1. Co2 Sc3 Si7 (Cmmm, No. 65): DFT-r2SCAN formation energy from the elements -0.58 eV per atom
2. Au2 Ca1 Pd3 (P6/mmm, No. 191): DFT-r2SCAN principal EFG component Vzz at the Ca site 2.47 ×10²¹ V/m², EFG asymmetry parameter η at the Ca site 0.00, magnitude of the Ca quadrupole coupling constant 2.44 MHz, highest zero-field quadrupole resonance frequency of the Ca nuclei 0.522 MHz, principal EFG component Vzz at the Pd site 6.53 ×10²¹ V/m², EFG asymmetry parameter η at the Pd site 0.28
3. Cr1 O5 Y2 (Pnma, No. 62): r2SCAN+U largest local spin moment inside an integration sphere 1.57 μB, ΔE (lowest non-altermagnetic order minus lowest altermagnetic order) -0.5 meV per magnetic atom
4. Ba2La4Sb3N2 (I4/mmm): r2SCAN+rVV10 volume per atom 31.0 Å3/atom
5. Bi1 Cu2 F8 Li1 (I422, No. 97): r2SCAN shifted to the HSE06 gap direct absorption onset at α = 1 μm⁻¹ 5.03 eV, calculated energy difference ΔE (absorption onset minus band gap) 0.20 eV, direct absorption onset at α = 10 μm⁻¹ 5.15 eV, 589 nm absorption coefficient due to k-conserving transitions 0.00 per μm, limiting efficiency of a 0.5-micrometre-thick solar cell based on the direct absorption spectrum 0.0 %
6. Ag2CuSbS4 (I-42m), 121Sb Mössbauer spectrum: DFT-r2SCAN Sb IS vs. InSb 0.37 mm/s, Sb quadrupole interaction eQV_zz -0.44 mm/s, principal EFG component Vzz at the Sb site 1.01 ×10²¹ V/m², EFG asymmetry parameter η at the Sb site 0.00
7. Ir1 Mg2 Zr1 (F-43m, No. 216): DFT-r2SCAN formation energy from the elements -0.43 eV per atom
8. Ca7Al3N2 (Cmmm): DFT-r2SCAN density of states at the Fermi level 0.46 per eV per atom